Simulation summary

Task: estimate the r²SCAN+rVV10//rev-vdW-DF2 result for the decomposition of surface-bound RuO$_4$ to surface-bound RuO$_3$ and O on Ru(0001) with 5.9 coadsorbed CO per nm² (1.02 nm² cell) (remark: the same calculation in rev-vdW-DF2 missed its lab check on clean surfaces' barriers; an adsorbed state may be short-lived; it may split as it lands).
Answer: activation energy (E$_a$) relative to the adsorbed reactant state 0.04 eV

Q: What does r²SCAN give for O vacancy near the amorphous La$_2$O$_3$/amorphous SiO$_2$ interface (2.4 Å into the amorphous La2O3 from interface 1, at a site bonded to 3 La) (remark: one site in one model; the glass itself may hold the carrier; the same calculation in HSE06 missed its lab check)?
A: The thermodynamic transition level ε(+1/0) relative to the valence band maximum of amorphous La$_2$O$_3$ is 3.18 eV.

Q: What does r²SCAN on HSE06 geometries give for Si on Zr's site next to Si on Zr's site in monoclinic ZrO2 (space group P21/c) (charge -1, spin 1/2, about C1 symmetry, nucleus: Zr with 7 O at 2.02 to 2.29 Å, 3.26 Å from the atom with the most spin) (remark: this charge is never the stable one)?
A: The spin density integrated over the atom's Voronoi cell is 0.111 electrons.

Task: estimate the optB88-vdW//rev-vdW-DF2 result for SiH$_4$* → SiH$_3$* + H* on the Si-terminated NbSi$_2$(10$\bar{1}$2) surface with 7.8 CH$_3$O/nm² preadsorbed (1.53 nm² cell) (remark: the same calculation in rev-vdW-DF2 missed its lab check on clean surfaces' barriers; the surface itself rearranges; the layer rearranges into a higher form than its reference, and a lower one may exist; no saddle was found on the path).
Answer: maximum of the proposed path's energy profile (separately adsorbed products set to zero) 0.39 eV and apparent barrier along the proposed path, referenced to the gas-phase reactant 0.48 eV

Q: What does r²SCAN on r²SCAN+rVV10 geometries give for an O atom (bonded to C; one of 5 alike) of intact adsorbed Mo(CO)6 on bare GaN (10$\bar{1}$0) substrate (coverage 1.01 per nm²)?
A: The ground-state Bader charge of O is -1.20 e, the Bader charge of O with the core hole (hole charge included) is -0.74 e, the core-hole-induced increase in the adsorbate's Bader electron count (overestimates CT) is 0.27 and the full span of initial-state O 1s XPS shifts within the set of like atoms (highest − lowest) is 0.55 eV.

Q: What does r²SCAN+rVV10 give for tetragonal (P42/nmc) ZrO2 with Si on 3.12% of the cation sites and Ce on 3.12% of the cation sites (stress-free, one quasi-random Zr30SiCeO64 cell) (remark: not checked against measurements)?
A: The calculated VBM–CBM gap (counting any defect levels) is 2.65 eV.

Task: estimate the PBEsol result for the band of the Ga-O stretch of OH bonded to Ga (one mode per cell) at the reacting site after the step O-MoO2Cl* + H2O → O-MoO2(OH)* + HCl (earlier: MoO2Cl2 binds at O-H and loses Cl as HCl) on amorphous InGaZnO$_4$ surface with 6.9 OH groups per nm² (1.2 nm² cell) (remark: one small patch, and a learned potential made the glass; the product may have lower forms).
Answer: mean internuclear distance r of the bonds taking part in the stretch 1.889 Å

Q: What does rev-vdW-DF2 give for the band of the bend of OH bonded to two Hf (the 4th highest in wavenumber of 4 such; one mode per cell) at the reacting site after the step O-H* + RuCp2 → O-Ru(C5H5)* + CpH on hydroxylated monoclinic HfO$_2$($\bar{1}$11) slab carrying 2.3 bridging and 2.3 terminal OH groups per square nanometer (1.3 nm² cell) (remark: not checked against measurements; the product may have lower forms)?
A: The surface-normal component of the infrared intensity per cell is 36 km/mol.

Task: estimate the harmonic transition-state theory on rev-vdW-DF2 result for the decomposition of surface-bound N$_2$H$_4$ to surface-bound NH$_2$NH and H on Mo(110) with 6.2 coadsorbed I atoms per nm² (1.12 nm² cell) (remark: this method missed its lab check on clean surfaces' barriers; any barrier to entering the layer is left out).
Answer: log10 of the unblocked reaction probability per gas-surface encounter at 300 °C (no blocking by the layer) -0.4

Q: What does DD-PBE0 on HSE06 geometries give for a beryllium-on-aluminum substitution in wurtzite AlN (charge 0, spin 1/2, about C3v symmetry, nucleus: Al with 4 N at 1.89 to 1.90 Å, 2.83 Å from the atom with the most spin)?
A: The aluminum-27 nuclear quadrupole coupling eQV_zz/h is 1.52 MHz and the spin density integrated over the atom's Voronoi cell is -0.003 electrons.

Task: estimate the r²SCAN+rVV10 result for WF$_6$ on clean tetragonal SrTiO$_3$(001) with an outermost SrO layer (coverage 0.83 per nm², intact) (remark: the real surface's reconstruction is left out).
Answer: net Bader charge of the adsorbate -0.71 e and vacuum level shift ΔE$_{vac}$ due to adsorption 1.81 eV

Q: What does PBEsol give for the band of the rock of CH3 bonded to Si (mixed with the antisymmetric Si-C stretch of CH3 bonded to Si; the 2nd highest in wavenumber of 3 such; 2 modes per cell) at the reacting site after the step N-H* + SiMe3(NMe2) → N-SiMe3* + HNMe2 on β-Si$_3$N$_4$(10$\bar{1}$0) covered with NH$_2$ (4.5 nm⁻²) and NH (4.5 nm⁻²) (1.3 nm² cell) (remark: such values missed their lab check in r2SCAN+rVV10; the product may have lower forms)?
A: The intensity-weighted harmonic frequency ΣI_iω_i/ΣI_i is 756 1/cm.

Q: What does HSE06 give for the oxygen-vacancy–hydrogen complex near the interface of SiO$_2$-capped polar GaN (1.4 Å into the amorphous SiO2 from interface 2, the N face, (000-1), of GaN against SiO2) (remark: one site in one model; includes a wider rearrangement of the stack; the passivant doesn't stay bonded at the defect; a nearby site is lower; a lower state of another sort isn't counted; not checked against measurements)?
A: The H passivation (binding) energy vs. interstitial H at 3.9 Å depth in amorphous SiO$_2$, E$_F$ − E$_V$ = 0 in GaN, positive if bound is -1.49 eV and the H binding energy (positive if bound) relative to interstitial H 3.9 Å into amorphous SiO$_2$, Fermi level at mid-gap of GaN is -1.49 eV.

Q: What does r²SCAN+rVV10 on rev-vdW-DF2 geometries give for an ordered monolayer of the carboxylic acid C5H10O2 (R-COOH → RCOO* + ½ H2, R = butyl) on bare Nb(110) surface (3.72 molecules per nm², 2 per cell) (remark: not checked against measurements)?
A: The φ (uncoated substrate) is 4.67 eV.

Task: estimate the r²SCAN + Kubo-Greenwood on PBEsol geometries result for randomly distributed Nb_Sc substitutional defects in Al$_3$Sc (space group Pm$\bar{3}$m) (5.8 per 100 lattice sites, or 23% of the Sc sites, atoms at rest, averaged over directions).
Answer: ρ$_0$ 31.4 micro-ohm cm and ratio of residual resistivity ρ$_0$ to defect content 5.4 μΩ cm per % of sites

Q: What does RPBE//rev-vdW-DF2 give for the reaction RuCl2* → RuCl* + Cl* on Al/Ru-terminated RuAl(110) (remark: this method puts whole depositions too far uphill)?
A: The ΔE$_{rxn}$ (species adsorbed separately) is -0.36 eV.